Computed values

[r2SCAN] (100)-oriented Cu2SnTeS2 surface (Imm2): surface energy per unit area = 0.32 J m-2
[r2SCAN] (013)-oriented GaGe3C3N surface (Pm): surface energy per unit area = 2.25 J m-2
[r2SCAN] (105)-oriented KAgSn3 surface (I4mm): surface energy per unit area = 0.47 J m-2
[r2SCAN] (11-23)-oriented CaBi3O6 surface (R-3) (remark: perhaps lowered by a distortion): surface energy per unit area = 0.27 J m-2
[r2SCAN] Sc4SiTe3 (P2/c), (010) surface: surface energy per unit area = 0.63 J m-2
[r²SCAN+rVV10] (321)-oriented cubic sodium tetraselenoantimonate surface: surface energy per unit area = 0.45 J m-2
[r²SCAN+rVV10] (011)-oriented LiLuW2O8 surface (P2/c): surface energy per unit area = 0.91 J m-2
[r2SCAN] (110)-oriented Suzuki-type Na6CdCl8 surface: surface energy per unit area = 0.31 J m-2
[r2SCAN] (201)-oriented CaAgAs surface (Pnma): surface energy per unit area = 0.89 J m-2
[r2SCAN] (10-10)-oriented SrZn2N2 surface (P-3m1): surface energy per unit area = 0.95 J m-2
[r2SCAN] (010)-oriented Ba3Ge2B6O16 surface (P-1): surface energy per unit area = 0.74 J m-2
[r2SCAN] (100)-oriented α-germanium surface: surface energy per unit area = 1.10 J m-2; vs experiment: Ge (Fd-3m): surface energy 1.06 J/m² ({111} implied)
[PBEsol] Pd2InAl (P4/mmm), (103) surface: surface energy per unit area = 1.30 J m-2
[r²SCAN+rVV10] (110)-oriented Zn2GeSiP4 surface (I-4): surface energy per unit area = 1.09 J m-2
[r2SCAN] (01-11)-oriented TiMoAs2 surface (P-3m1): surface energy per unit area = 1.09 J m-2
[r²SCAN+rVV10] (011)-oriented RbZnScTe3 surface (Cmcm): surface energy per unit area = 0.41 J m-2